Calculated properties

gaseous TaCl4(NiPr2), name: tetrachloro(diisopropylamido)tantalum | ωB97M-V without VV10//ωB97X-D3(BJ) | dipole moment: 5.39 D
the second transition state in the aqueous cleavage of the Si-N bond of SiF3-NHSiF3 (a cluster model of silicon nitride) by water, 3 further explicit waters, in pure water, associative path; at this point: H transfer | ωB97M-V/SMD//B3LYP-D4 | Si-N WBO (bond to leaving group): 0.71 | intrinsic atomic orbital partial charge on the central silicon atom: 2.00 e | intrinsic atomic orbital (IAO) charge of the departing nitrogen: -1.23 e
antimony telluride, primary Te recoil, tetradymite structure, bonded to 6 Sb, 140-atom cell at 0 K, at r2SCAN+rVV10's lattice, kicked along [-0.35 1 -0.65 0.03], 36° from pointing at a bonded neighbour, on a line that passes 0.9 Å from the Te atom 4.2 Å ahead | r²SCAN molecular dynamics (remark: not checked against measurements) | displacement threshold energy Ed for creating a stable defect of any kind: 10.4 eV
Zr at the coincidence interface of Mo(110) with N-terminated TiN(111), most stable site, one solute atom per 0.98 nm², matched at 14:13 surface cells, rotated by 0.8°, TiN strained by 0.2% and -2.7% | r²SCAN (remark: an idealized interface, with no sites tried inside the TiN) | r_min(Zr–N) measured from the solute: 2.15 Å | r_min(Zr–Mo) measured from the solute: 2.72 Å | Bader charge of the Zr solute: 1.70 e | Voronoi polyhedral volume of the Zr solute atom: 14.3 Å³
Hf(NMe2)4 adsorbed on β-Si3N4(0001) with 6.0 Cl and 6.0 NH per nm², coverage 0.67 per nm², intact | r²SCAN+rVV10 | net Bader charge of the adsorbate: 0.01 e | VL shift upon adsorption: -0.04 eV
silicon, Se_Si–Au_Si center, in its lowest form at each charge | r²SCAN | minimum eigenvalue of the elastic dipole tensor P(q = -1), electron chemical potential at the VBM (positive for a defect that expands the host): 4.1 eV | elastic dipole P_mid (intermediate eigenvalue, positive for outward expansion of the crystal), charge -1, EF = VBM: 5.3 eV | largest eigenvalue of the defect force-dipole tensor at charge -1, with the Fermi level at the valence band edge (positive when the defect expands the lattice): 5.3 eV
2×1-reconstructed (100) face of germanium with each row consisting of identically oriented OH–Ge–Ge–H dimers, band of the Hf-N stretch of N bonded to two C and Hf (mixed with the N-C stretch of CH2 bonded to C and N; the 2nd highest in wavenumber of 3 such; one mode per cell) at the reacting site after the step O-H* + Hf(NEtMe)4 → O-Hf(NEtMe)3* + HNEtMe, 1.3 nm² cell | rev-vdW-DF2 (remark: not checked against measurements; the product may have lower forms) | infrared band strength per cell for out-of-plane polarisation: 0.0 km/mol
H interstitial close to the Si(001)/HfSiO₄ interface, 0.2 Å into the amorphous HfSiO4 from interface 1, the upper (001) face of Si against HfSiO4, bonded to 1 Hf + 1 Si at charge +1, bonded to 1 Si at charge -1 | r²SCAN (remark: one site in one model; one charge is only metastable; includes a wider rearrangement of the stack; its rebonding leaves an atom further out short of a bond; not converged with the cell's size; the same calculation in HSE06 missed its lab check) | trap energy ET − EV for the +1/0 transition, referenced to the Si valence band: 1.66 eV
isolated ZnO(0001) slab of 7 cation planes built from the P6_3mc wurtzite phase, 2×2 cell, with 2 × (OH⁻ added on the positive face and H⁺ added on the negative face), doped with 1 Ca for Zn per 36 Å² cell, dopants in the outermost cation layer at the polarization's positive face | PBEsol on r²SCAN+rVV10 geometries (remark: the same calculation in r2SCAN+rVV10 missed its lab check) | Ca segregation energy relative to the film center, negative when favorable: -1.148 eV per Ca
polar orthorhombic (Pca21) Hf0.25Zr0.75O2 with Ti on 3.12% of the cation sites, stress-free, one quasi-random Zr24Hf7TiO64 cell, lowest unconstrained path found for polarization reversal in 32 formula units | LDA (remark: not checked against measurements; its saddle is one of uniform reversal) | polarisation switching barrier: 41.6 meV per formula unit
amorphous oxide with a metal composition of In:Ga:Zn = 3:1:1, H atom (neighbours Ga at 1.58 Å (which has 3 O), In at 2.23 Å (4 O); nearest O at 2.29 and 2.47 Å) at an O vacancy with one H 3.0 Å away (charge 0; as H on metal; the missing O was bonded to 2 In, 1 Ga and 1 Zn; the metals nearest to the vacant site are In at 2.0 Å, In at 2.1 Å, In at 2.5 Å, Zn at 2.6 Å and Ga at 3.2 Å) | HSE06 on r²SCAN geometries (remark: not checked against measurements; a learned potential made the glass; this form is never the stable one in HSE06) | isotropic hyperfine constant A_iso of ¹H: 42.5 MHz | smallest-magnitude principal value of the ¹H hyperfine tensor: 40.6 MHz | middle eigenvalue of the ¹H hyperfine matrix (ordered by magnitude): 42.3 MHz | largest-magnitude principal value of the ¹H hyperfine tensor: 44.8 MHz
clean (111) surface of rhodium, O atom (in C5H7CuO2; bonded to C and Cu; one of 2 alike) of the adsorbed product of the step Cu(acac)2 → Cu(acac)* + acac*, coverage 1.01 per nm² | PBEsol ΔSCF on r²SCAN+rVV10 geometries (remark: its lab check passed, but had no case like this; the product may have lower forms) | O 1s core-level binding energy (CLBE, Fermi-level reference, aligned to one measured peak): 530.95 eV
Ta(CH₃)₃Cl₂ + SiH₃N(CH₃)₂ → Ta(N(CH₃)₂)(CH₃)₂Cl₂ + SiH₃CH₃ (ligand exchange, gas phase) | PBE0-D3(BJ)//ωB97X-D3(BJ) (remark: not checked against measurements) | enthalpy change of the reaction at 298 K: -81.1 kJ mol⁻¹
non-crystalline In-Ga oxide of metal composition In:Ga = 1:2, In atom (bonded to 5 O; 3.03 Å from the defect) at an O vacancy holding two H (charge +2; as one H on metal and a hydroxyl; the missing O was bonded to 1 In and 2 Ga; nearest metals Ga at 1.9 Å, In at 2.2 Å, Ga at 2.5 Å, Ga at 2.8 Å and Ga at 3.6 Å) | r²SCAN (remark: not checked against measurements; a learned potential made the glass; without the cell's charged background, about 0.2 eV higher per unit of positive charge; with the core hole its sign may differ) | initial-state In 1s binding energy relative to the average for indium in the defect-free film: -0.11 eV | defect-induced initial-state shift in the In 1s binding energy of the same atom: 0.16 eV
m-hafnium oxide, La_Hf–C_O center, charge +2, spin 1/2, on the O site with 3 Hf at a mean 2.08 Å, about C1 symmetry, nucleus: O with 1 C at 1.42 Å and 3 Hf at 2.21 to 2.34 Å, 1.42 Å from the atom with the most spin | PBEsol on HSE06 geometries | a_iso(¹⁷O): -5.38 MHz | ¹⁷O dipolar hyperfine coupling T (A∥ = a_iso + 2T): -13.6 MHz | oxygen-17 quadrupole coupling constant (QCC): -7.21 MHz | integrated spin magnetization in the atom's Voronoi volume: 0.088 electrons
dissociation of adsorbed Hf(NH₂)I₃ into adsorbed Hf(NH₂)I₂ and I on the Hf/N-terminated HfN(100) surface | harmonic transition-state theory on optB88-vdW//rev-vdW-DF2 (remark: the same calculation in rev-vdW-DF2 missed its lab check on barriers) | decadic logarithm of the forward rate coefficient in s⁻¹ at 200 °C: 6.3 | decadic logarithm of the forward rate coefficient in s⁻¹ at 300 °C: 7.4 | decadic logarithm of the forward rate coefficient in s⁻¹ at 400 °C: 8.2 | base-10 logarithm of the per-site reverse rate constant in s⁻¹ at 300 °C and unit coverages: 11.3
indium nitride (P6₃mc), wurtzite structure, in tension along [2-1-10], other stresses relaxed | r²SCAN | length of the most stretched In–N bond at 12.5% tensile strain: 2.229 Å | length of the most stretched In–N bond at 15% tensile strain: 2.247 Å | length of the most stretched In–N bond at 17.5% tensile strain: 2.264 Å | length of the most stretched In–N bond at 18.7% tensile strain: 2.267 Å | length of the most stretched In–N bond at 20% tensile strain: 2.271 Å
CH3CH adsorbed on Al-terminated Ni2Al3(10-11) | RPBE//rev-vdW-DF2 (remark: the same calculation in rev-vdW-DF2 missed its lab check) | ΔE_form (ref. CH₄(g) and H₂(g)): 1.41 eV
fluorine-terminated bixbyite-type In₂O₃(111) with a F surface density of 3.4 nm⁻², ligand transfer F* + Ga(NMe2)3 → NMe2* + GaF(NMe2)2, which hands NMe2 to a top In atom (originally bonded to 3 O and 3 F), 1.78 nm² cell | rev-vdW-DF2//r²SCAN+rVV10 (remark: not checked against measurements; its electronic state is in doubt; the product has a lower form) | reaction energy at infinite separation of both reactants and products: 1.01 eV | energy change on desorption of the gaseous product: 1.83 eV
Si-H bond cleavage in SiH(SiH₃)₂-H (Si cluster model) by aqueous F⁻, 6 further explicit waters, etchant at 1 mol/L, associative path | LC-ωPBE-D3(BJ)/SMD//B3LYP-D4 (remark: this method missed its lab check) | Δ‡G at 25 °C (greatest increase from the reactants or any preceding local minimum): 110.4 kJ mol⁻¹ | per-bond log10 TST rate (rate in s⁻¹) for 1 M etchant at T = 25 °C: -6.5
Al_4 cluster on TiN(111) with NH at 100% of the next-layer N sites, unreacted with the surface | GGA-PBEsol (remark: the same calculation in r2SCAN+rVV10 missed its lab check; rests on an intact structure that is metastable against reacting with the surface; an idealized termination) | energy change on going from the flat-lying to the heaped or upright form: -0.25 eV
anatase titanium dioxide (I4₁/amd), point defect Heᵢ, in the lowest form on its migration path | GGA-PBEsol (remark: not checked against measurements) | relaxation volume in charge state 0: 2.4 Å³
4H-SiC (P63mc), Gd on C's site, 4H polytype, quasi-cubic (k) C site, charge +2, 1 unpaired electron, Gd relaxed off the site, no free-carrier scattering, averaged over directions | r²SCAN + T-matrix and Boltzmann transport (remark: this method missed its lab check on dopants that give free carriers; the defect's scattering is probably a little low; leaves out scattering by the defect's spin or reorientation; may not be converged in the phonon mesh) | κ_lat(300 K) at a defect concentration of 1×10¹⁷ cm⁻³: 420 W/m·K | phonon thermal conductivity at 300 K and a defect density of 1 × 10¹⁸ cm⁻³: 378 W/m·K | lattice thermal conductivity (LTC) with 1 × 10^19 defects/cm^3 at T = 300 K: 247 W/m·K | kph (300 K, defect conc. 1e20 cm⁻³): 86.7 W/m·K
Ir in place of one Si atom 3.2 Å below the Si-terminated Mo3Si(110) surface | rev-vdW-DF2 | perpendicular height of iridium measured from the outermost atoms of the clean surface: -3.19 Å | off-site relaxation distance of iridium: 0.04 Å | shortest d(Ir–Mo): 2.68 Å | AIM atomic charge q_Ir: -1.20 e | maximum host-atom displacement: 0.06 Å
bare bixbyite Sc2O3(111), ligand transfer O* + SF4 → O-SF3* + F*, which hands F to a top Sc atom (originally bonded to 5 O), 1.67 nm² cell | r²SCAN+rVV10 (remark: not checked against measurements; a barrierless path may exist; the ligand ends on another atom) | ΔE‡ relative to the adsorbed state: 0.04 eV | TS energy relative to separated reactants: -1.10 eV | backward reaction barrier: 0.81 eV
tetragonal rutile tin dioxide, point defect C_O, charge -1, 1 unpaired electron, no free-carrier scattering, 1e20 defects/cm³, averaged over directions | r²SCAN + T-matrix and Boltzmann transport (remark: this method missed its lab check on dopants that give free carriers; the defect's scattering is probably a little low; leaves out scattering by the defect's spin or reorientation) | lattice thermal conductivity reduction at 300 K: 9.6 % | increase in thermal resistivity at 300 K: 2.3 m K/kW
HZO (Pc), La_Hf–F_O center, polar orthorhombic phase, Hf and Zr in alternate (001) planes, charge -1, spin 1/2, on the O site with 1 Hf and 2 Zr at a mean 2.11 Å, about C1 symmetry, nucleus: Hf with 7 O at 2.05 to 2.23 Å, 3.38 Å from the atom with the most spin | DD-PBE0 on HSE06 geometries | integrated spin magnetization in the atom's Voronoi volume: 0.017 electrons
amorphous Al₂O₃ bearing 7.2 OH groups per square nanometer, C atom (in C12H33HfN4; bonded to 2 H, N and C; C-N 1.46 Å, C-C 1.53 Å; one of 3 alike) of reacted Hf(NEtMe)4 (turned into C12H33HfN4 (with H from the slab, on O)), coverage 0.45 per nm² | PBEsol ΔSCF on r²SCAN+rVV10 geometries (remark: not checked against measurements; one small patch, and a learned potential made the glass; the surface is metastable, as it has a lower form; other products may be lower) | C 1s CLS relative to C bonded to 2 H, one N and one C in an isolated Hf(NEtMe)4 molecule: -0.06 eV
zircon-type ZrSiO₄, Y_Zr–Y_Zr center, charge -1, spin 1/2, about Cs symmetry, nucleus: O with 1 Si at 1.61 Å, 1 Y at 2.23 Å and 1 Zr at 2.23 Å, 2.97 Å from the atom with the most spin, mean of 2 alike | DD-PBE0 on HSE06 geometries | a_iso(¹⁷O): -3.56 MHz | ¹⁷O dipolar hyperfine coupling T (A∥ = a_iso + 2T): -4.00 MHz | integrated spin magnetization in the atom's Voronoi volume: 0.021 electrons
cobalt disilicide (Fm3̄m), neutral point defect Va_Si, removed Si referred to the pure element | r²SCAN+rVV10 on rescaled r²SCAN geometries (remark: not checked against measurements) | E_f: 2.45 eV
reaction Ni(acac)2* → Ni(CH3C(O)CC(CH3)O)(acac)* + H* on Al/Ni-terminated NiAl(110) precovered with 1.8 CH3CH(CH2)CH3 per nm², 1.64 nm² cell, acac: acetylacetonate | RPBE//rev-vdW-DF2 (remark: the reactant is unbound in this method, so this means little) | barrier height from the adsorbed reactant to the transition state: 2.22 eV
α-cristobalite SiO₂(101) surface with 4.9 single silanol groups/nm², reaction Ge-O-H* + TiCl4 → Ge-O-TiCl3* + HCl (next cycle's ligand exchange; following O-H* + GeCl4 → O-GeCl3* + HCl and then O-GeCl3* + H2O → O-GeCl2(OH)* + HCl and then O-GeCl2(OH)* + H2O → O-GeCl(OH)2* + HCl and then O-GeCl(OH)2* + H2O → O-Ge(OH)3* + HCl; the grafted Ge is bonded to one O of the surface), 1.63 nm² cell | r²SCAN+rVV10 | saddle-point distance R(H···Cl) of the bond formed in the reaction: 1.46 Å | saddle-point distance R(Ti···O) of the bond formed in the reaction: 1.88 Å | saddle-point distance R(O···H) of the bond broken in the reaction: 1.31 Å | saddle-point distance R(Ti···Cl) of the bond broken in the reaction: 2.76 Å | lower bound on the imaginary frequency of the transition state: 615 cm^-1